According to HSE12s, the (110) K3CrH6 surface (Fm-3m) (t_film = 5.9 Å) has a valence band maximum below the vacuum level of 5.07 eV.